At the r²SCAN level, the (001) surface plane of potassium terbium copper sulfide (KTb2CuS4) (space group No. 63) (terminated by a half layer of KCuS over S) shows a surface energy of 0.6 J/m².

According to r²SCAN, the (0001) surface plane of dysprosium nickel phosphide (DyNiP) (space group No. 194) (terminated by a half layer of Dy over Ni) has a surface energy of 1.9 J/m².

According to r²SCAN, C on N's site next to C on N's site in β-Si3N4 (space group P63/m) has a binding energy (positive if they attract) (C_N(0) + C_N(0) → C_N–C_N(0)) of 1.83 eV and a binding energy (positive if they attract) (C_N(-1) + C_N(-1) → C_N–C_N(-2)) of -0.51 eV.

At the r2SCAN with HSE06 band edges level, the F_O defect in Ga3 O7 P1 (space group No. 160) (site 9b at 0.21 0.79 0.77) shows a unpaired electrons (charge +1) of 0.00, a unpaired electrons (charge 0) of 1 and a unpaired electrons (charge -1) of 0.00.

At the HSE06 level, the (110) surface plane of BaGa2O4 (barium gallate) (space group No. 36) (terminated by GaO2 over Ba, from the bulk band edges) shows an ionization energy of 8.0 eV.

At the r2SCAN+rVV10 with HSE06 band edges level, Ba on Rb's site in Rb2Hg2SnTe4 (space group C2/m) (in the growth that favours it most) shows a formation energy with Fermi level at valence band top (charge +1) of 0.07 eV and a formation energy with Fermi level at valence band top (charge 0) of 0.81 eV.

At the r2SCAN with HSE06 band edges level, the Cr_Er defect in Bi2 Cl1 Er1 O4 (space group No. 123) shows a unpaired electrons outside 4f shells (charge +3) of 0.00, a unpaired electrons outside 4f shells (charge +2) of 1, a unpaired electrons outside 4f shells (charge +1) of 2 and a unpaired electrons outside 4f shells (charge 0) of 3.

According to r2SCAN with HSE06 band edges, the Li_Be defect in cadmium beryllium sulfide (Cd3BeS4) (space group No. 215) (remark: further charges may be stable) has a transition level above valence band (+1/-1) of 0.28 eV and a transition level below conduction band (+1/-1) of 2.47 eV.